Calculated properties

Compound	Symmetry	Functional	Remark	Formation energy [eV/atom]
Ga3As2Sb	P31m	r²SCAN	-	-0.35
Al2 In6 O1	Fm-3m, #225	vdW-DF-cx	doubtful: it includes the strain energy of another functional's geometry	-0.06
Cd2 Hg1 S2 Te1	P3m1, #156	PET-MAD-S 1.6 (machine-learned potential)	-	-0.54
La2InN	P63/mmc	HSE06	doubtful: it includes the strain energy of another functional's geometry	-0.86
WTa2Al	P42/mmc	r²SCAN+SOC	-	-0.13
Li1 Lu1 S2	R-3m, #166	LDA	doubtful: it includes the strain energy of another functional's geometry	-1.97
Ga3AlAs4	P3m1	HSE06	-	-0.50
Au1 Ga1 O8 Se2	C2/m, #12	LDA	-	-0.96